First-principles data

When monoclinic Ga4Ge4TeS3 (No. 6) is calculated with rev-vdW-DF2, the energy relative to the composition-weighted average of GaGeTe and GaGeS in their R-3m forms is 8.430 meV per atom.